Calculated properties

When N replacing O near the interface between an Al₂O₃ overlayer and Al₀.₂₅Ga₀.₇₅N(0001) (2.9 Å into amorphous Al₂O₃ from interface 2 (N face, (0001̄), of Al₀.₂₅Ga₀.₇₅N), site bonded to 3 Al) is calculated with TASK (remark: one site in one model; includes a wider rearrangement of the stack; not converged with the cell's size; its depth differs with its charge; the same calculation in HSE06 missed its lab check), the defect transition level (+3/+2) above E_V of Al₀.₂₅Ga₀.₇₅N is 0.06 eV.

When the fourth transition state in the aqueous cleavage of the Hf-O bond of Hf(OH)2F-OHf(OH)3 (a cluster model of HfO2) by H2O2 (keeping its O-O bond) (3 further explicit waters, etchant at 1 mol/L, a path on which the metal first binds the new group; at this point: Hf-O breaks) is calculated with ωB97M-V/SMD//B3LYP-D4, the Wiberg bond index of the Hf–O bond to the leaving group is 0.06, the IAO charge on the central Hf atom is 1.76 e and the IAO partial charge of the leaving oxygen atom is -0.83 e.

When the reactant complex of the gas-phase protolysis Hf(CH3O)(OH)3 + H2O → Hf(OH)4 + CH3OH (singlet) is calculated with PW6B95-D3(BJ)//ωB97X-D3(BJ) (remark: not checked against measurements), the H_rel (298 K, separated reactants as zero) is -44.4 kJ/mol.

When WZ Zn₀.₆₇Mg₀.₃₃O(0001) between Zr-terminated ZrB₂(0001) plates with no voltage across them (8 cation planes thick, ordered alloy with zigzag chains of the rarer cation, AlB2-type ZrB2 strained to fit the film, single domain, planes counted from the interface that the polarization points away from) is calculated with r²SCAN+rVV10 (remark: not checked against measurements; an interface reacted), the DOS at the Fermi level in cation layer 7 is 0.0075 per eV per cation and the DOS at the Fermi level in cation layer 8 is 0.017 per eV per cation.

We ran optB86b-vdW on r²SCAN geometries on dissolved In in molybdenum silicide MoSi₂ in I4/mmm (chemical-potential range limited by precipitation of the pure elements or by vacancies forming spontaneously, without other compounds as competing phases) (remark: not checked against measurements; may not be converged with the cell's size; a lower, disordered structure isn't counted; this route is in doubt) and found that its equilibrium interstitial diffusion activation energy Q in the Mo-rich limit, measured from its lowest-energy site is 7.35 eV and its equilibrium interstitial diffusion activation energy Q in the Si-rich limit, measured from its lowest-energy site is 6.66 eV.

We ran G0W0@ωB97X-D3(BJ)//ωB97X-D3(BJ) on gaseous Rh(C2H4)2 (name: bis(ethylene)rhodium) (remark: not checked against measurements) and found that its negative of the energy of occupied level 1 relative to vacuum, counted from the highest, degenerate levels grouped is 6.9 eV, its negative of the energy of occupied level 2 relative to vacuum, counted from the highest, degenerate levels grouped is 7.5 eV, its negative of the energy of occupied level 3 relative to vacuum, counted from the highest, degenerate levels grouped is 7.7 eV, its negative of the energy of occupied level 4 relative to vacuum, counted from the highest, degenerate levels grouped is 8.4 eV, its negative of the energy of occupied level 5 relative to vacuum, counted from the highest, degenerate levels grouped is 8.7 eV and its negative of the energy of occupied level 6 relative to vacuum, counted from the highest, degenerate levels grouped is 10.1 eV.

We ran binary-encounter-Bethe (BEB) theory on G0W0 levels//ωB97X-D3(BJ) on gaseous ScCl2Br (name: bromodichloroscandium) (remark: not checked against measurements) and found that its maximum total EI cross section is 14.4 Å² and its electron energy at the ionization cross section maximum is 66 eV.

When the band of the Al-Cl stretch of Cl bonded to Al and Mo (mixed with the motion of the slab's own bonds; the lower in wavenumber of 2 such; 2 modes per cell) at the reacting site after the step MoCl4* → MoCl3* + Cl* (earlier: MoCl5 dissociates at its bond to Cl) on bare Al(111) (1.1 nm² cell) is calculated with rev-vdW-DF2 (remark: not checked against measurements; the product may have lower forms), the I_IR per cell (E ⊥ surface) is 3.2 km/mol.

We ran rev-vdW-DF2//r²SCAN+rVV10 on the reaction O-SiH2(NEt2)* + OH → O-SiH(NEt2)(OH)* + H (ligand's substitution by a radical; following O-H* + SiH2(NEt2)2 → O-SiH2(NEt2)* + HNEt2; the grafted Si is bonded to one O of the surface) on α-cristobalite SiO2(101) with 4.9 single silanols per nm² (1.63 nm² cell) (remark: not checked against measurements; an electron probably moves on adsorption; the surface has already gained unpaired spins) and found that its precursor-state adsorption energy before reaction (negative = bound) is -2.26 eV.

When Sr-Ti co-doped h-BN-like GaN (4.17% Sr, 4.17% Ti of cation sites), constrained to be planar (relaxed lattice parameters and positions (zero stress), one Ga₄₄Sr₂Ti₂N₄₈ SQS, no configurational averaging) is calculated with r2SCAN meta-GGA (remark: not checked against measurements), the total energy difference with respect to the wurtzite phase is 447.3 meV per formula unit.

We ran r2SCAN meta-GGA on PtAl2 in Fm-3m (fluorite-type structure, in biaxial tension in (110), equal strains in the plane, free along its normal) (remark: past the first instability in r2SCAN) and found that its strain along the plane normal under 4% biaxial strain is -5.4 %, its strain along the plane normal under 4.5% biaxial strain is -6.3 %, its strain along the plane normal under 5% biaxial strain is -7.3 %, its strain along the plane normal under 5.5% biaxial strain is -8.4 % and its strain along the plane normal under 6% biaxial strain is -9.7 %.

We ran rev-vdW-DF2 on the reaction AlH3(N(CH3)3)* → AlH3* + N(CH3)3* on Al-terminated θ-CuAl2(001) precovered with 1.1 hfac per nm² (1.83 nm² cell, hfac: hexafluoroacetylacetonate) (remark: this method missed its lab check on clean surfaces' barriers; the saddle has no imaginary mode on a rigid slab) and found that its activation barrier relative to the adsorbed reactant is 1.06 eV and its TS energy vs. gas-phase reactant is -0.88 eV.

We ran LAK ΔSCF on r²SCAN geometries on a Ga atom (with a share of the trapped electrons; neighbours O at 1.84, 1.90 and 1.91 Å; nearest metal Ga at 2.43 Å; 4.59 Å from the defect) at an O vacancy holding one H (charge -1; as H on metal; the missing O was bonded to 2 In and 1 Ga; nearest metals In at 1.6 Å, Ga at 2.4 Å, In at 2.4 Å, Ga at 2.8 Å and Zn at 3.1 Å) in amorphous In-Ga-Zn-O (In:Ga:Zn = 2:3:1) (remark: not checked against measurements; a learned potential made the glass; metals trap two of the electrons, and in HSE06 such forms are almost never as stable as charge +1; without the cell's charged background, about 0.2 eV higher per unit of positive charge) and found that its XPS chemical shift ΔE_b of the Ga 2p level relative to its mean in the defect-free film is -0.46 eV.

When an O atom (neighbours Ga at 1.82 Å (which has 4 O), In at 2.11 Å (6 O), In at 2.22 Å (6 O)) in amorphous In-Ga-Zn-O (In:Ga:Zn = 3:2:1) (pristine, quenched model 7, 1 eV broadening, energies calibrated against the measured ZnO peak) is calculated with r²SCAN with a full core hole (remark: not checked against measurements; a learned potential made the glass), the O K-edge σ_abs at peak 1 of 3 is 1.07 Mb, the maximum cross-section σ_max of O K-edge absorption peak 2 of 3 is 0.79 Mb and the O K-edge XAS peak height (absolute cross section, 3rd of 3 peaks) is 0.39 Mb.

We ran r²SCAN on HSE06 geometries on a Ga substitutional adjacent to a S substitutional (Ga_Ge–S_Ge) in diamond-cubic Ge in Fd3̄m (at the measured lattice, charge 0, spin 1/2, about C3v symmetry, nucleus: S with 3 Ge at 2.48 to 2.49 Å and 1 Ga at 2.52 Å, part of the defect, 2.48 Å from the atom with the most spin) (remark: the cell is far too small for this state; sensitive to the k-mesh; the isotropic part lacks core polarization) and found that its isotropic ³³S hyperfine constant is 234 MHz and its ³³S anisotropic hf interaction constant b (A_parallel = a_iso + 2b) is 4.61 MHz.

When near-interfacial O_i defect in an a-Al₂O₃/a-InGa₃Zn₂O₈ stack (0.8 Å past interface 1 into the amorphous InGa₃Zn₂O₈, for q = +1 bound to 1 O + 1 Zn, for q = -2 bound to 1 Al + 1 Ga + 1 Zn) is calculated with HISS (remark: one site in one model; shallow levels aren't counted; includes a wider rearrangement of the stack; the defect moves or rebonds away from this site; its depth differs with its charge), the lowest-formation-energy charge state with the Fermi level at the valence band edge of amorphous InGa₃Zn₂O₈ is 1 e and the equilibrium defect charge in the n-type limit, E_F = E_C of amorphous InGa₃Zn₂O₈ is -2 e.